hybrid DFT (HSE06) predicts that Co₃Ir (P-6m2, no. 187) has a calculated energy band gap of 0.00 eV.
AM05 predicts that W₅Mo (P4/mmm, no. 123) (in the unit cell of Nb₅Mo) has a calculated energy band gap of 0.00 eV.
DFT-LDA predicts that GaBr₂Cl (P1, no. 1) has a calculated energy band gap of 2.65 eV.
DFT (r2SCAN) gives Sc₂GeSe (R-3m, no. 166) (applied [0001]–[1-100] shear of +1.12%) a calculated energy band gap of 0.00 eV.
hybrid DFT (HSE06) gives LaGa₆Pd (P4/mmm, no. 123) a calculated energy band gap of 0.00 eV.
hybrid DFT (HSE06) gives LaAlSeS (Pm, no. 6) (-1.6% isotropic strain within the (001) plane) a calculated energy band gap of 0.61 eV.
hybrid DFT (HSE06) gives TaTiGe (P-62m, no. 189) (in the unit cell of ZrTiGe) a calculated energy band gap of 0.00 eV.
hybrid DFT (HSE06) gives Pd₅Li (Cmmm, no. 65) a calculated energy band gap of 0.00 eV.
hybrid DFT (HSE06) gives PbZnSeTe (P3m1, no. 156) a calculated energy band gap of 0.62 eV.
HSE12s gives Mg2CdHg4Te7 (R3m) a calculated energy band gap of 0.66 eV.
DFT (PBEsol) gives BaSrTa2N2Se4 (I4mm) a calculated energy band gap of 0.00 eV.
HSE12s gives SbTe₂ (C2/m, no. 12) (in the unit cell of AsTe₂) a calculated energy band gap of 0.00 eV.
DFT (r2SCAN) predicts that Au₅Cu₄ (I4/mmm, no. 139) has a calculated energy band gap of 0.00 eV.
HISS gives ScZrInGa (P4mm, no. 99) a calculated energy band gap of 0.00 eV.
rev-vdW-DF2 gives Sb₄Se₃ (R-3m, no. 166) a calculated energy band gap of 0.00 eV.
MS2 predicts that SrSc₂S₂Se₂ (Cccm, no. 66) has a calculated energy band gap of 2.47 eV.
PBEsol+D3(BJ) gives MgIn₂SnAs₄ (I-42m, no. 121) a calculated energy band gap of 0.29 eV.
DFT-LDA predicts that SnGe3 (P3m1) (-3% uniaxial strain along [11-20]) has a calculated energy band gap of 0.00 eV.
GW (G0W0 from HSE06) predicts that PbHg₂ZnTe₄ (P3m1, no. 156) (remark: doubtful: the step to a band edge, which was taken from another method's bands, may not hold here) has a calculated energy band gap of 0.76 eV.
HSE12 gives Mg4CuZn (I422) a calculated energy band gap of 0.00 eV.
hybrid DFT (HSE06) gives Ge (R-3m, no. 166) (remark: doubtful) a calculated energy band gap of 0.00 eV.
DFT (r2SCAN) predicts that LaAuZn₃ (I4mm, no. 107) has a calculated energy band gap of 0.00 eV.
DFT (PBEsol) gives Ti₂Ni₃ (C2/m, no. 12) (in the unit cell of Ti₂Au₃) a calculated energy band gap of 0.00 eV.
r2SCAN+D3(BJ) gives Bi₂H₂ClI₃ (P3m1, no. 156) a calculated energy band gap of 1.21 eV.
DFT (r2SCAN) gives CuNi2InSb (P3m1) a calculated energy band gap of 0.00 eV.
hybrid DFT (HSE06) gives SiO₂ (Ibam, no. 72) (ε_[100] = -3.6%, uniaxial) a calculated energy band gap of 7.72 eV. When unstrained SiO2 (phase not stated) is measured, the band gap is 9.0 eV (300 K).
HSE12s gives Ti₃Zn (P6₃/mmc, no. 194) a calculated energy band gap of 0.00 eV.
GW (G0W0 from PBE) predicts that CaZn₃O₄ (Pm-3m, no. 221) has a calculated energy band gap of 1.65 eV.
hybrid DFT (HSE06) gives Sr2NbO4 (I4/mmm) (+2% uniaxial strain along [110]) a calculated energy band gap of 0.00 eV.
rSCAN predicts that PbGe₅ (Imm2, no. 44) has a calculated energy band gap of 0.00 eV.
GW (G0W0 from HSE06) gives CsZnBiF6 (P312) a calculated energy band gap of 7.85 eV.
HISS predicts that Y3SeS2 (P-3m1) has a calculated energy band gap of 0.00 eV.